Simulation summary

Crystal & Space group & Method & Average volume per atom [Å3/atom] \\
\hline
intermetallic Nb3W6Ta2Mo & Immm & PET-OMat-S (machine-learned potential) & 17 \\
Sr6Te2SeI6 & C2/m & rev-vdW-DF2 & 41 \\